Calculated properties

Cl-modified Mo(110) (7.2 Cl nm⁻² added to the bare surface), recoil ejection of Cl from the surface, kick along the outward normal to the Cl atom, which has 3 Cl-Mo bonds to the surface and is outermost, 0.84 nm² cell at 0 K, one trajectory after a recoil of 4.51 eV
functional: r²SCAN molecular dynamics
remark: the fragment may still share charge with the slab where its flight was stopped
instantaneous restoring force experienced by Cl at time 10.47 fs: 1.89 eV/Å
instantaneous restoring force experienced by Cl at time 22.95 fs: 1.77 eV/Å
instantaneous restoring force experienced by Cl at time 37.62 fs: 1.39 eV/Å
instantaneous restoring force experienced by Cl at time 51.96 fs: 0.96 eV/Å
instantaneous restoring force experienced by Cl at time 71.99 fs: 0.54 eV/Å
instantaneous restoring force experienced by Cl at time 94.9 fs: 0.34 eV/Å